formula, symmetry, system, functional, remark, result
Sr2FeCuO4, C2/m, 2 + 2 superlattice, r2SCAN, not the ground state, average distance from Cu to its 4 nearest neighbors 2.150 Å; average distance from Fe to its 4 nearest neighbors 1.833 Å
copper silver indium telluride (CuAgIn₂Te₄), "Pm, No. 6", "superlattice, 1/1 stacking", r2SCAN, -, average distance from Cu to its 4 nearest neighbors 2.599 Å; average distance from Ag to its 4 nearest neighbors 2.784 Å